{"formula": "WMo6C7", "sg": "P-6m2", "case": "-1.6% equibiaxial strain in (11-20)", "xc": "r²SCAN", "volume per atom [Å^3/atom]": 10}